First-principles data

According to HSEsol, Mg11Cd6Zn12SnSe30 (space group P1) has a net magnetic moment of 0.00 μB/atom. At the r²SCAN+rVV10 level, As2 Cd2 Se2 Sr3 (space group Pnnm, orthorhombic) shows a net magnetic moment of 0.00 μB/atom. At the DFT-r2SCAN level, Nb4CN3 (space group P-6m2) shows a net magnetic moment of 0.00 μB/atom. At the MS2 level, L12 ScPt3 (space group Pm-3m, cubic) shows a net magnetic moment of 0.00 μB/atom.